Simulation summary

stillwellite-type BaBPO₅ (101̄0), half a plane of O termination above half a plane of O and BaP by r²SCAN -> computed Eg(surface) 5.58 eV